Simulation summary

crystal, theory, remark, result
cubic Li₂S(110)/cubic BaSnO₃(110), r2SCAN+rVV10, -, work of separation (WoS) 1.28 J m⁻²; minimum distance across the interface d_min 1.95 Å; interfacial dipole 0.741 eV
hexagonal ZnS(10-10) [4H polytype]/monoclinic ScTaO₄(11-1), r2SCAN+rVV10, -, work of separation (WoS) 0.710 J m⁻²; minimum distance across the interface d_min 1.95 Å; interfacial dipole 0.504 eV
orthorhombic perovskite CaMnO₃(100)/post-perovskite CaPtO₃(110), r2SCAN+rVV10, -, work of separation (WoS) 3.50 J m⁻²; minimum distance across the interface d_min 1.92 Å; interfacial dipole 0.305 eV
MgCu2-type YNi₂(110)/hexagonal YSi₂(11-20), r2SCAN+rVV10, -, work of separation (WoS) 2.94 J m⁻²; minimum distance across the interface d_min 2.13 Å; work function of the film minus that of the substrate 0.302 eV
tetragonal Sr₄As₂O(101)/rhombohedral Al₂O₃(0001), r2SCAN+rVV10, -, work of separation (WoS) 2.20 J m⁻²; minimum distance across the interface d_min 1.76 Å; interfacial dipole -2.39 eV
cubic BaS(100)/orthorhombic GeS(100), r2SCAN+rVV10, -, work of separation (WoS) 0.555 J m⁻²; minimum distance across the interface d_min 2.59 Å; interfacial dipole -1.24 eV
Fm-3m Ni(100) on Pm-3m PrCd(100), r2SCAN+rVV10, -, work of separation (WoS) 3.37 J m⁻²; minimum distance across the interface d_min 2.63 Å; work function of the film minus that of the substrate 2.17 eV
monoclinic Ba₂TiO₄(010)/hexagonal ZnO(10-10), r2SCAN+rVV10, -, work of separation (WoS) 1.16 J m⁻²; minimum distance across the interface d_min 1.95 Å; interfacial dipole -1.42 eV
rhombohedral IrF₃(10-14)/cubic CdS(110), r2SCAN+rVV10, -, work of separation (WoS) 2.04 J m⁻²; minimum distance across the interface d_min 2.16 Å; interfacial dipole 1.67 eV
trigonal SrMg₂Sb₂(0001)/tetragonal CuGaSe₂(110), r2SCAN+rVV10, -, work of separation (WoS) 0.674 J m⁻²; minimum distance across the interface d_min 2.50 Å; interfacial dipole -1.32 eV
orthorhombic V₃B₄(001)/rhombohedral Ba₃As₂O₈(0001), r2SCAN+rVV10, this method failed a lab check: work of separation, work of separation (WoS) 0.602 J m⁻²
tetragonal Sn(100)/rhombohedral Sb(0001), r2SCAN+rVV10, -, work of separation (WoS) 0.511 J m⁻²; minimum distance across the interface d_min 3.10 Å; work function of the film minus that of the substrate -0.0284 eV
trigonal Ta₂C(0001)/cubic LiZn(111), r2SCAN+rVV10, -, work of separation (WoS) 2.88 J m⁻²; minimum distance across the interface d_min 2.70 Å; work function of the film minus that of the substrate 2.10 eV
"tetragonal Mo₂N(001)/fcc Cu(110), lattice match 3", r2SCAN+rVV10, -, work of separation (WoS) 2.81 J m⁻²; minimum distance across the interface d_min 1.94 Å; work function of the film minus that of the substrate -0.953 eV
hexagonal C(0001)/cubic PbTe(100), r2SCAN+rVV10, this method failed a lab check: work of separation, work of separation (WoS) 0.273 J m⁻²
tetragonal Co₂B(101)/cubic CdS(110), r2SCAN+rVV10, this method failed a lab check: work of separation, work of separation (WoS) 1.48 J m⁻²